{"formula": "selenium diffusion step across site 1 (Si–O–Si = 114°) of amorphous SiO2 network model B at a strain of -2.1% and a charge of -1, following Si(IV)–O–Al with Al substituted for Si(IV)", "xc": "HSE06 (CP2K, on a learned potential's structure)", "energy change in the hop [eV]": -0.690}
{"formula": "(10-13) grain boundary in Ru with interstitial S at site 1 and substitutional S at the loose site", "xc": "r2SCAN (VASP, on a learned potential's structure, cutoff ev: 450, mesh ang: 32, semicore: True)", "segregation energy per defect [eV]": -1.53}
{"formula": "Cu Σ5(310) GB + C_i (site 1) + O_Cu (loose site)", "xc": "r2SCAN (VASP, on a learned potential's structure, cutoff ev: 450, mesh ang: 32)", "segregation energy per defect [eV]": -0.71, "boundary energy [J/m²]": -0.16}
{"formula": "Σ13(510) grain boundary in copper with sulfur replacing the host atom at the compressed site", "xc": "r2SCAN (CP2K, on a learned potential's structure, mesh ang: 28, transmission mesh ang: 130)", "specific resistance [fΩ m²]": 0.434}
{"formula": "oxygen on Zr(0001) at -2% strain", "xc": "the mean of r2SCAN and BEEF-vdW", "O adsorption energy at 1/4 ML [eV]": -5.91, "O adsorption energy from 1/4 to 1/2 ML [eV]": -5.75, "O adsorption energy from 1/2 to 1 ML [eV]": -5.07, "energy of swapping the top two layers under oxygen [eV/atom]": 0.00}
{"formula": "chemisorbed oxygen on Rh(111) dosed at 250 K with 1000 L of O2", "xc": "kinetic Monte Carlo on the mean of r2SCAN and BEEF-vdW", "oxygen coverage [ML]": 0.50}
{"formula": "P migrating at the Si(001)–SiO2 boundary (path Si⁰→Si³⁺→O, model A, entry #5, r(Si–Si) = 2.33 Å, θ(Si–O–Si) = 131°)", "xc": "r2SCAN (CP2K, relaxed)", "energy change in the hop [eV]": 2.69}
{"formula": "insertion of CHF into the H3Si–GeH3 bond", "xc": "HSE06 (PySCF)", "reaction energy [kJ/mol]": -325.07}